We ran PBE+D3(BJ) on CdZnP2S6 in No. 5 and found that its length of lattice vector a is 6.057 angstrom, its cell length b is 10.49 angstrom and its c is 6.723 angstrom.

When HfZrGe2Si2 in No. 22 is calculated with DFT-PBEsol, the length of lattice vector a is 5.105 angstrom, the cell length b is 8.711 angstrom, the c is 9.005 angstrom, the mass density is 7.815 g/cm³, the mean NN distance is 2.671 angstrom and the mean nearest-neighbour (NN) distance of zirconium for a coordination number of 10 is 2.838 angstrom.

As measured, ZrCo2 (Fd-3m) has a = 6.9 Å (C15). When ZrCo2 in No. 227 is calculated with DFT-PBEsol, the length of lattice vector a is 6.798 angstrom.

We ran PBE+D3(BJ) on HfZrS4 in No. 164 and found that its length of lattice vector a is 3.616 angstrom and its c is 11.47 angstrom.

When SrMgO2 in No. 62 is calculated with DFT-PBE, the length of lattice vector a is 5.888 angstrom, the cell length b is 3.377 angstrom, the c is 11.41 angstrom, the mass density is 4.215 g/cm³, the mean NN distance is 2.144 angstrom and the minimum distance between any two atoms is 1.978 angstrom.

When Ni substituting for Co in B20 CoSi in P213 (1 in 16) is calculated with DFT-PBEsol, the length of lattice vector a is 4.390 angstrom, the mean dopant-site bond length (CN = 13) is 2.520 angstrom and the lattice volume change on a per-atom basis is 0.224 %.

When Mg3Al4 in No. 12 is calculated with DFT (LDA), the length of lattice vector a is 9.780 angstrom, the cell length b is 2.944 angstrom, the c is 8.839 angstrom, the mass density is 2.369 g/cm³, the mean NN distance is 2.904 angstrom and the angle between the a and c axes of the conventional cell is 95.16 °.

When Ta2NbVN4 in No. 156 is calculated with DFT-PBEsol, the length of lattice vector a is 2.912 angstrom and the c is 21.70 angstrom.

We ran DFT-PBEsol on GaAlNAs in No. 156 and found that its length of lattice vector a is 3.564 angstrom, its c is 5.989 angstrom, its mass density is 4.678 g/cm³, its mean NN distance is 2.060 angstrom and its minimum distance between any two atoms is 1.882 angstrom.

When InGaSb2 in I-42d is calculated with DFT-PBEsol, the length of lattice vector a is 6.326 angstrom, the c is 12.58 angstrom, the mass density is 5.648 g/cm³, the mean NN distance is 2.696 angstrom and the mean nearest-neighbour (NN) distance of gallium for a coordination number of 4 is 2.655 angstrom.

When HfAlN2 in No. 164 is calculated with DFT-PBE, the length of lattice vector a is 2.995 angstrom, the c is 5.351 angstrom, the mass density is 9.325 g/cm³, the mean NN distance is 2.141 angstrom and the mean nearest-neighbour (NN) distance of hafnium for a coordination number of 6 is 2.288 angstrom.

When the In_{Cd} defect (3-fold site) in Cd2AsBr in No. 160 (1 in 14) is calculated with DFT (LDA), the length of lattice vector a is 4.401 angstrom, the c is 20.97 angstrom, the mean dopant-site bond length (CN = 3) is 2.562 angstrom and the lattice volume change on a per-atom basis is 0.750 %.